compound  symmetry  system  theory  remark  result
ThOHCl  R-3m  sheet, 1 layer  rVV10  -  cleavage energy E<sub>cl</sub> 0.29 J m⁻²
CrFe2Rh3  Cmmm  -  DFT-PBEsol  doubtful  ΔH<sub>f</sub> -0.04 eV per atom
Mg<sub>3</sub>Y<sub>3</sub>Ir<sub>2</sub>Au intermetallic  -  (10-10)-oriented film, thickness: approx. 13 Å, indexing: ordered cell, substitution: Sc for outermost Y  DFT-r2SCAN  -  electronic DOS in a window of about ±0.2 eV centered on the Fermi energy 0.610 states/eV per atom
CaMnF<sub>6</sub> (calcium manganese fluoride)  P312, trigonal  neutral Mn self-interstitial, 24-atom supercell  DFT-PBEsol  -  net spin magnetization integrated over the cell 16 μ_B; largest on-site spin moment 3.974 μ_B